DFT results

crystal & case & method & remark & result \\
\hline
α-cristobalite SiO$_{2}$(101) surface with 4.9 single silanol groups per nm² & band of the antisymmetric deformation of CH3 bonded to O (6 modes per cell) at the reacting site after the step O-H* + Si(nPr)(OMe)3 → O-Si(OMe)3* + C3H8, 1.6 nm² surface cell & GGA-PBEsol & not checked against measurements; the product may have lower forms & infrared intensity (per cell, field normal to the surface) 13 km/mol \\
hydroxylated m-HfO$_{2}$($\bar{1}$11) with 2.3 terminal and 2.3 bridging OH groups per nm² & band of the O-H stretch of OH bonded to Hf (one mode per cell) at the reacting site before the step O-H* + MoO2Cl2 → O-MoO2Cl* + HCl, 1.3 nm² surface cell & GGA-PBEsol & not checked against measurements & infrared intensity (per cell, field normal to the surface) 10 km/mol \\
adsorbate-free Ru(0001) & band of the Ta-Cl stretch of Cl bonded to Ta (one mode per cell) at the reacting site after the step TaCl5 → TaCl4* + Cl*, 1.0 nm² surface cell & GGA-PBEsol & not checked against measurements; the product may have lower forms & infrared intensity (per cell, field normal to the surface) 18 km/mol \\
otherwise H-saturated Si(111) surface & band of the wag of PH2 bonded to Si (one mode per cell) at the reacting site after the step PH3(g) → PH2* + H* (at two neighbouring top atoms (bare Si and bare Si)), 1.2 nm² surface cell & GGA-PBEsol & not checked against measurements; the product may have lower forms & infrared intensity (per cell, field normal to the surface) 0.2 km/mol \\
clean GaAs(110) & band of the As-Si stretch of Si bonded to As and three C (one mode per cell) at the reacting site after the step SiMe3(NMe2) → SiMe3* + NMe2*, 1.4 nm² surface cell & r²SCAN+rVV10 & not checked against measurements; the product may have lower forms & infrared intensity (per cell, field normal to the surface) 7.8 km/mol \\
β-Si3N4(10-10) with 4.5 NH2 and 4.5 NH per nm² & band of the symmetric C-H stretch of CH3 bonded to N (the higher in wavenumber of 2 such; 3 modes per cell) at the reacting site after the step N-H* + Hf(NMe2)4 → N-Hf(NMe2)3* + HNMe2, 1.3 nm² cell & GGA-PBEsol & not checked against measurements; the product may have lower forms & infrared intensity (per cell, field normal to the surface) 170 km/mol \\
bare InP(110) & band of the P-Si stretch of Si bonded to three C and P (one mode per cell) at the reacting site after the step SiMe3(NMe2) → SiMe3* + NMe2*, 1.5 nm² cell & GGA-PBEsol & not checked against measurements; the product may have lower forms & infrared intensity (per cell, field normal to the surface) 6.6 km/mol \\
bare W(110) & band of the in-plane vibration of H bonded to three W (mixed with the up-and-down vibration of H bonded to three W; the higher in wavenumber of 2 such; one mode per cell) at the reacting site before the step Cl* + H* → HCl (earlier: HCl dissociates at a bond to H), 1.1 nm² cell & GGA-PBEsol & not checked against measurements & infrared intensity (per cell, field normal to the surface) 0.2 km/mol \\
amorphous InGaZnO$_{4}$ with 6.9 OH/nm² & band of the antisymmetric C-H stretch of CH3 bonded to Al (2 modes per cell) at the reacting site before the step O-AlMe(OiPr)* + H2O → O-Al(OH)(OiPr)* + CH4 (earlier: AlMe2(OiPr) monomer binds at O-H and loses Me as CH4), 1.2 nm² surface cell & GGA-PBEsol & not checked against measurements; one small patch, and a learned potential made the glass & infrared intensity (per cell, field normal to the surface) 0.7 km/mol \\
Si$_{0.5}$Ge$_{0.5}$(100) with every dimer's Si capped by OH and its Ge by H, the OH groups on alternate sides of the row & band of the O-H stretch of weakly hydrogen-bonded OH bonded to Si (2 modes per cell) at the reacting site after the step O-H* + SiMe3(NMe2) → O-SiMe3* + HNMe2, 1.2 nm² surface cell & GGA-PBEsol & not checked against measurements; one random arrangement of the alloy; the product may have lower forms; rough, from few k-points & infrared intensity (per cell, summed over both in-plane directions) 1400 km/mol \\
hydroxylated alpha-Al$_{2}$O$_{3}$ (0001) carrying 15.3 × 10¹⁴ bridging OH/cm² & band of the O-H stretch of hydrogen-bonded OH bonded to two Al (the lower in wavenumber of 2 such; one mode per cell) at the reacting site after the step O-H* + Si(nPr)Cl3 → O-Si(nPr)Cl2* + HCl, 1.4 nm² surface cell & GGA-PBEsol & not checked against measurements; the product may have lower forms; rough, from few k-points & infrared intensity (per cell, summed over both in-plane directions) 500 km/mol \\
adsorbate-free Cu(111) & band of the bend of CH bonded to two C and Ru (mixed with the C-C stretch of CH bonded to two C and Ru; the 3rd highest in wavenumber of 6 such; 2 modes per cell) at the reacting site after the step RuCp2 → Ru(C5H5)* + C5H5*, 0.9 nm² surface cell & r²SCAN+rVV10 & not checked against measurements; the product may have lower forms & infrared intensity (per cell, field normal to the surface) 0.2 km/mol \\